Computed values

crystal & space group & method & remark & formation energy referenced to the I4/mcm phases of SrTiO$_{3}$ and SrSnO$_{3}$ [meV atom⁻¹] \\
\hline
Sr$_{2}$TiSnO$_{6}$ & I4/m & PBEsol+U+D3(BJ)-ATM & doubtful: the cell and its end members may not have kept one structure & 3.647 \\